DFT results

Task: estimate the r2SCAN result for ilmenite cadmium metastannate [No. 148].
Answer: Sn s-orbital character of the CBM 24.9 %